r2SCAN predicts that an O atom (bonded to 1 In and 2 Zn; 3.46 Å from the defect) at an O vacancy holding one H (charge +1; as H on metal; the missing O was bonded to 1 In and 2 Zn; nearest metals Zn at 1.5 Å, Zn at 1.6 Å, In at 2.5 Å, Ga at 2.9 Å and Zn at 3.4 Å) in low-density non-crystalline InGaZnO$_{4}$ (mass density 5.53 g/cm³) (remark: not checked against measurements; a learned potential made the glass; without the cell's charged background, about 0.2 eV higher per unit of positive charge; with the core hole its sign may differ) has an initial-state O 1s core-level binding energy shift relative to the O average in the defect-free film of -0.22 eV and an initial-state O 1s core-level binding energy shift relative to the same atom in the defect-free structure of -0.08 eV.

HSE06 ΔSCF on r2SCAN+rVV10 geometries predicts that an O atom (bonded to C and Al, and to Si of the surface) of intact adsorbed AlMe2(OiPr) on amorphous SiO$_{2}$ surface with OH at an areal density of 4.1 nm⁻² (adsorbate coverage of 0.69 per nm²) (remark: its lab check passed, but had no case like this; one small patch, and a learned potential made the glass; the surface is metastable, as it has a lower form; at best metastable, as a reacted form is lower) has an E$_{B}$(O 1s) (adsorbate-free surface E$_{vac}$ = 0, calibrated to one experimental line) of 538.70 eV and a XPS chemical shift of O 1s from the substrate component of 0.53 eV.